MoN$_8$Na$_4$U$_3$ (space group R-3m) / r²SCAN / electron density of states mass: 5.5 m_e / effective density of conduction states at 300 K: 3.2e+20 per cm³ / distance to the next conduction band of its spin: 0.02 eV / hole mass: 17 m_e / hole density of states mass: 11 m_e / effective density of valence states at 300 K: 8.6e+20 per cm³
Zr2FePdSb2 (space group I-42d) / r²SCAN / electron density of states mass: 1.6 m_e / effective density of conduction states at 300 K: 5.2e+19 per cm³ / distance to the next conduction band: 0.00 eV / hole mass: 1.8 m_e / hole density of states mass: 5.3 m_e / effective density of valence states at 300 K: 3.1e+20 per cm³
Cs3VBr7 (space group P4/mbm) / r²SCAN+U+rVV10 / electron density of states mass: 0.76 m_e / effective density of conduction states at 300 K: 1.7e+19 per cm³ / distance to the next conduction band of its spin: 0.11 eV / distance to the conduction bottom of the other spin: 1.07 eV / hole mass: 4.2 m_e / hole density of states mass: 11 m_e
LiSnTe$_2$Tl (space group C2/m) / r²SCAN+rVV10 / electron density of states mass: 0.40 m_e / effective density of conduction states at 300 K: 6.4e+18 per cm³ / distance to the next conduction band: 0.93 eV / hole mass: 0.45 m_e / hole density of states mass: 0.74 m_e / effective density of valence states at 300 K: 1.6e+19 per cm³